Compound  Symmetry  Theory  Remark  Highest-frequency Γ mode without LO–TO splitting [cm-1]
tetragonal CSi7  #115  SevenNet-0 (machine-learned potential)  without LO-TO splitting  585
monoclinic HgZn3SSe3  #8  Stillinger-Weber (force field)  without LO-TO splitting  429
monoclinic Ag3POSe3  #8  SevenNet-0 (machine-learned potential)  without LO-TO splitting  945
tetragonal Ti5ZnGe2  #139  SevenNet-0 (machine-learned potential)  without LO-TO splitting  269
rhombohedral Zr3MoSe6  #148  PET-OMat-S (machine-learned potential)  without LO-TO splitting  246
rhombohedral Mg4Pt2PdZn  #166  PET-OMat-S (machine-learned potential)  without LO-TO splitting  286
HfAu4Cd  C2/m  r²SCAN  without LO-TO splitting  154
TiNb15  Pm-3m  HISS  without LO-TO splitting  219